* VO3 (threefold site) adjacent to Ta in HfO₂ with Δμ(O) = −1 eV: VASP (PBEsol, Makov-Payne) (remark: Fermi level 2 eV below the conduction edge) ΔEf 4.79 eV